Simulation summary

r2SCAN run on wurtzite zinc oxide in #186, complex formed by S at the O position and a Zn vacancy, charge 0, Cs symmetry, local vibrational mode: the 4th highest of 4 found about its light atoms, in a phonon gap (remark: its lab check passed, but had no case like this) finished: isotope shift of the harmonic wavenumber (³⁴S in place of ³²S at the defect's S) = -4.2 cm-1
PBEsol on HSE06 geometries run on 4H-silicon carbide, Au in an interstitial position, 4H polytype, charge +2, spin 1/2, about Cs symmetry finished: net spin on all the Au atoms = 0.15 electrons, net spin on all the C atoms = 0.72 electrons, net spin on all the Si atoms = 0.12 electrons
HSE06 run on β-gallium oxide, complex formed by Fe at the Ga position and Li at the Ga position, charge -2, spin 5/2, on the Ga site with 6 O at a mean 2.00 Å and the Ga site with 6 O at a mean 2.00 Å, about C1 symmetry, nucleus: Li with 6 O at 1.98 to 2.28 Å, part of the defect, 2.96 Å from the atom with the most spin finished: principal ⁷Li hyperfine value (smallest in size) = -0.63 MHz, principal ⁷Li hyperfine value (middle in size) = -0.92 MHz, principal ⁷Li hyperfine value (largest in size) = 2.50 MHz
optB88-vdW//rev-vdW-DF2 run on reaction Ni(dmap)2* → Ni(CH3N(CH3)CHCH(CH3)O)(dmap)* + H* on Ni/Si-terminated NiSi(111) precovered with 2.6 H per nm², 1.54 nm² cell, dmap: 1-dimethylamino-2-propoxide (remark: the same calculation in rev-vdW-DF2 missed its lab check on clean surfaces' barriers; further bonds break past the saddle) finished: activation barrier from the adsorbed reactant = 2.16 eV, energy of the transition state relative to the gas-phase reactant = -1.98 eV